Computed values

We ran DFT-r2SCAN on a Si_Hf-Sr_Hf pair in m-HfO₂ (charge -2, atom: Si with 4 O at 1.62 to 1.71 Å, part of the defect) and found that its QTAIM atomic charge of Si in the ground state is 3.16 e.

When a Si atom (in Cl4Si2; bonded to Cl and Si, and to 2 O of the surface) of the adsorbed product of the step O-H* + O-Si(SiCl3)Cl2* → (O)2Si(SiCl3)Cl* + HCl (earlier: Si2Cl6 binds at O-H and loses Cl as HCl; SiCl3 = trichlorosilyl) on Si(100)-2×1 surface saturated with H–Si–Si–OH dimers, all oriented the same way within a row (coverage 0.85 × 10¹⁴ cm⁻²) is calculated with r²SCAN on r²SCAN+rVV10 geometries (remark: the surface is metastable, as it has a lower form; the product may have lower forms), the Q_Bader of Si (ground state) is 2.48 e, the atoms-in-molecules (AIM) charge on Si with the core vacancy present and its charge counted is 1.93 e and the adsorbate Bader electron gain in the core-hole state (overstates charge transfer) is 0.42.

We ran r²SCAN on r²SCAN+rVV10 geometries on a Si atom (in C8H21N2Si; bonded to 2 H and 2 N, and to 2 W of the surface) of reacted SiH2(NEt2)2 (split into C8H21N2Si (on W) and H (on W)) on clean W(110) surface (coverage 0.67 × 10¹⁴ cm⁻²) (remark: other products may be lower) and found that its Q_Bader of Si (ground state) is 2.06 e, its atoms-in-molecules (AIM) charge on Si with the core vacancy present and its charge counted is 1.30 e and its adsorbate Bader electron gain in the core-hole state (overstates charge transfer) is 0.94.

When a surface Si atom (bonded to 2 Ge and Si, and to Mo of the adsorbate; 0.5 Å below the adsorbate-free surface's top heavy atom) beside reacted Mo(CO)6 (split into C5MoO5 (on Ge and Si) and CO (on Si)) on bare Si0.5Ge0.5(100), with buckled dimers (p(2×2)) (coverage 0.82 per nm²) is calculated with r²SCAN on r²SCAN+rVV10 geometries (remark: one random arrangement of the alloy; other products may be lower), the Q_Bader of Si (ground state) is 0.11 e and the atoms-in-molecules (AIM) charge on Si with the core vacancy present and its charge counted is -0.79 e.